## La-Co-Pd compound La$_2$CoPd (space group Amm2)
r2SCAN results
Neel temperature: 325 K
Weiss temperature θ$_W$: 122 K
spin wave (SW) bandwidth W$_{SW}$: 237 meV
max. magnon speed: 83 km/s
magnon velocity (minimum): 25 km/s

## barium calcium palladium oxide Ba$_2$CaPd$_3$O$_6$ (space group Fmmm), 300 K
r2SCAN results
median velocity of phonons carrying heat along the worst-conducting direction: 1.6 km/s
median lifetime of the phonons responsible for heat conduction along the hardest heat-flow direction: 3.1 ps

## Mg-Pt compound Mg$_4$Pt (space group Pbam)
r2SCAN results
EFG V$_{zz}$ (Pt): 1.10 ×10²¹ V/m²
EFG asymmetry (Pt): 0.98

## In8Ga6Sn (space group R-3)
r2SCAN results
energy above hull (E$_{hull}$): 83 meV atom⁻¹

## Ti-Fe-Pd compound Ti$_2$FePd (space group P4/mmm)
r²SCAN+SOC results
magnetic anisotropy constant K: -0.011 MJ/m³
E$_{MAE}$: -0.0039 meV per magnetic atom

## cobalt telluride Co$_2$Te$_5$ (space group C2/c)
r2SCAN results
Curie temperature: 237 K
mean-field transition temperature T$_{MF}$: 265 K
Weiss temperature θ$_W$: 265 K
spin wave (SW) bandwidth W$_{SW}$: 372 meV

## cesium rubidium iridium fluoride CsRbIrF$_6$ (space group P312), iridium-193 Mössbauer spectra
r2SCAN results
Mössbauer quadrupole splitting of iridium: 7.03 mm/s
EFG V$_{zz}$ (Ir): 45.6 ×10²¹ V/m²
EFG asymmetry (Ir): 0.00

## cubic Bi$_4$Ge$_3$O$_{12}$(100) on top of tetragonal Zr$_3$GeO$_8$(001)
r²SCAN+rVV10 with HSE06 band edges results
remark: this method missed its lab check
CBO (Bi$_4$Ge$_3$O$_{12}$ relative to Zr$_3$GeO$_8$): -0.75 eV